formula & space group & case & method & remark & result \\
\hline
surface reaction CH$_{3}$OH* + Cl* ⟶ CH$_{3}$O* + HCl* on the Mo(110) slab & - & - & optB88-vdW//rev-vdW-DF2 & not checked against measurements & reaction energy for separately adsorbed reactants and products 0.88 eV \\
amorphous InGaZnO4 with 6.9 OH per nm² & - & reaction O-H* + Hf(NMe2)4 → O-Hf(NMe2)3* + HNMe2 (Hf(NMe2)4 = tetrakis(dimethylamido)hafnium) at a full inhibitor layer of (dimethylamino)trimethylsilane (bound by SiMe3(NMe2) + H* → SiC3H9* + C2H7N; 3.4 per nm²), less one molecule per cell,, 1.16 nm² cell & optB88-vdW//r2SCAN+rVV10 & not checked against measurements; one patch of a glass that a learned potential made; the slab has a lower form & apparent activation energy relative to the separated reactants 0.13 eV; transition-state energy relative to the adsorbed state 1.20 eV; inhibitor-induced shift in transition-state energy (inhibited minus uninhibited surface, each at its best site) 2.13 eV; reaction energy from the separated reactants to the adsorbed products -0.57 eV; reaction energy from the separated reactants to the separated products -0.58 eV \\
CHNH$_{2}$* → NH$_{2}$* + CH* on W(110) & - & - & harmonic transition-state theory on rev-vdW-DF2 & this method missed its lab check on barriers & lg(k$_{fwd}$/s⁻¹) at 200 °C 8.8; lg(k$_{fwd}$/s⁻¹) at 300 °C 9.6; lg(k$_{fwd}$/s⁻¹) at 400 °C 10.2; log10 k$_{b}$ (s⁻¹ per site, unit coverages) at 300 °C -4.6 \\
gas-phase dissociative electron attachment e⁻ + OiPr → Me2CO + H⁻ & - & parent molecule: isopropoxyl radical & B2GP-PLYP-D3(BJ)//ωB97X-D3(BJ) & not checked against measurements & thermodynamic threshold energy at 0 K -0.14 eV \\
reaction Ti(Cp)* → Ti(cyclo[CCHCHCHCH])* + H* on Al-terminated Al3Ti(110) & - & - & optB88-vdW//rev-vdW-DF2 & the same calculation in rev-vdW-DF2 missed its lab check & reaction barrier measured from the adsorbed reactant 1.76 eV \\
amorphous Al2O3 with 7.2 OH per nm² & - & reaction O-H* + MoO2Cl2 → O-MoO2Cl* + HCl at a full inhibitor layer of 1,2,4-triazole (bound by triazole + OH* → C2H2N3* + H2O; 2.7 per nm²), 1.11 nm² cell & rev-vdW-DF2//r2SCAN+rVV10 & not checked against measurements; from a constrained structure, not a true saddle; one patch of a glass that a learned potential made; the slab has a lower form & apparent activation energy relative to the separated reactants -0.17 eV; transition-state energy relative to the adsorbed state 0.98 eV \\
bare TiN(100) versus amorphous Si3N4 with 4.3 NH2 and 4.3 NH per nm² & - & initial uptake of (2,4-dimethylpentadienyl)(ethylcyclopentadienyl)ruthenium after the inhibitor butanethiol (100 Pa; a full layer wherever it stays), precursor at 10 Pa & transition-state theory on optB88-vdW//r2SCAN+rVV10 (no better than guessing on published processes) & r2SCAN+rVV10 missed its lab check on sticking probabilities; first steps on ideal surfaces, not a film's selectivity; one patch of a glass that a learned potential made; the limits are for a further step that takes 1 s or no time; the slab has a lower form; this approach missed its lab check on selectivity; uptake on Si3N4 may be too low; uptake on TiN(100) is rough & lower limit of log10 of the uptake rate on TiN(100) over that on Si$_{3}$N$_{4}$ at 150 °C -84.1; upper limit of the base-10 logarithm of the uptake rate on TiN(100) relative to Si$_{3}$N$_{4}$ at 150 °C -76.1 \\
substitutional As on the Si site 2.3 Å below the Mo/Si-terminated (110) surface of tetragonal MoSi$_{2}$ & - & - & rev-vdW-DF2 & - & Δz of As from the topmost clean-surface atoms (positive outward) -2.24 Å; Δr(As) relative to the lattice site 0.02 Å; shortest As–Mo distance 2.51 Å; shortest As–Si distance 2.65 Å; Bader net atomic charge Q(As) -0.44 e; maximum relaxation distance of any host atom 0.14 Å \\
hexagonal CuGaZr & P6$_{3}$/mmc & - & DFT-r2SCAN & not checked against measurements; the lattice has imaginary phonons at 295 K in one or more functionals & open-sheet share of the Fermi surface area 41 %; fraction of the total Fermi surface area in closed hole pockets 60 % \\
the reaction cyclo[C(C(C)(CH3))CHCC(CH2)CHCH]* → cyclo[C(C(C)(CH3))CCC(CH2)CHCH]* + H* on Ru(0001) & - & - & rev-vdW-DF2 & this method missed its lab check & reaction barrier measured from the adsorbed reactant 0.92 eV \\
hydroxylated m-ZrO$_{2}$($\bar{1}$11) with 4.5 bridging OH/nm² & - & reaction O-[C3H9Si]* + MoO2Cl2 → O-MoO2Cl* + [C3H9Si]Cl at a full inhibitor layer of (dimethylamino)trimethylsilane (bound by SiMe3(NMe2) + H* → SiC3H9* + C2H7N; 3.0 per nm²), 1.33 nm² surface unit cell & optB88-vdW//r2SCAN+rVV10 & not checked against measurements & reaction energy from the separated reactants to the adsorbed products -1.09 eV; reaction energy from the separated reactants to the separated products -0.71 eV \\
2H-aluminum nitride & - & carbon in an interstitial position ($\mathrm{C_{i}}$), charge -2, Cs symmetry, local vibrational mode: the 2nd highest of 2 & DFT-r2SCAN & may lie within the host's longitudinal optical band & harmonic vibrational frequency 917 1/cm \\
amorphous 1:1:4 indium-gallium-zinc oxide & - & Zn atom (bonded to 4 O; 3.39 Å from the defect) at interstitial H (charge +1; as a hydroxyl; nearest metals Zn at 2.3 Å, Zn at 2.4 Å, Zn at 2.5 Å, Zn at 2.6 Å and In at 2.7 Å) & LAK on r2SCAN geometries & such values missed their lab check; a learned potential made the glass & ⁶⁷Zn C_Q 19.8 MHz \\
amorphous-phase Ga$_{2}$O$_{3}$ & - & O atom (neighbours Ga at 1.80 Å (which has 4 O), Ga at 1.81 Å (5 O), Ga at 1.93 Å (5 O); H at 2.21 Å; 2.21 Å from the defect) at interstitial H (charge 0; as H on metal; nearest metals Ga at 1.8 Å, Ga at 2.2 Å, Ga at 2.6 Å, Ga at 2.8 Å and Ga at 3.4 Å) & DFT-r2SCAN & a learned potential made the glass; this form is never the stable one in HSE06 & ¹⁷O isotropic hfcc -29.6 MHz; principal value of A(¹⁷O) with the smallest magnitude -20.7 MHz; intermediate-magnitude ¹⁷O A-tensor principal component -20.8 MHz; ¹⁷O HFC tensor principal value of greatest magnitude -47.3 MHz \\
the gas-phase reaction PH3 + NH3 → PH2(NH2) + H2 & - & - & transition-state theory on PBE0-D3(BJ) & not checked against measurements; the barrier from the reactants' complex may be much higher & log10 of the reaction frequency per molecule (s⁻¹) in 100 Pa of co-reactant at 200 °C -23.8; log10 of the reaction frequency per molecule (s⁻¹) in 100 Pa of co-reactant at 300 °C -19.1; log10 of the reaction frequency per molecule (s⁻¹) in 100 Pa of co-reactant at 400 °C -15.7 \\
Cl loss from SiClF$_{3}$* to give SiF$_{3}$* and Cl* on Si-terminated C49-TiSi$_{2}$(021) (a axis shortest, b axis longest) & - & - & harmonic transition-state theory on r2SCAN+rVV10//rev-vdW-DF2 & the same calculation in rev-vdW-DF2 missed its lab check on barriers; the saddle is mainly another motion than the bond's breaking & lg(k$_{fwd}$/s⁻¹) at 200 °C 7.6; lg(k$_{fwd}$/s⁻¹) at 300 °C 8.3; lg(k$_{fwd}$/s⁻¹) at 400 °C 8.9; log10 k$_{b}$ (s⁻¹ per site, unit coverages) at 300 °C -1.4; log10 γ at 300 °C, γ = reaction probability per gas-surface collision -5.3 \\